Simulation summary

Calculations on the reaction OH(surface) + HCl(g) → Cl(surface) + H2O(g) on hydroxylated MgO(111) (13.1 bridging OH/nm²) after OH → Cl exchange at 13.1 sites per nm² (in-plane supercell area: 0.92 nm2) with rev-vdW-DF2//r2SCAN+rVV10 (remark: not checked against measurements; a rebuilt layer, which a real surface needn't reach) yield an average reaction energy from zero to this coverage of 0.28 eV and an incremental reaction energy, averaged from 9.8 per nm² up to this coverage of 0.11 eV.

Calculations on the reaction F(g) → F(surface) on (010) surface of NiSi (indexed in Pnma with b as the shortest axis), initially clean, following adsorption of 10.6 fluorine atoms per nm² (in-plane supercell area: 1.13 nm2) with RPBE//r2SCAN+rVV10 (remark: not checked against measurements; a rebuilt layer, which a real surface needn't reach; the starting surface has a lower form) yield an average reaction energy from zero to this coverage of -4.66 eV.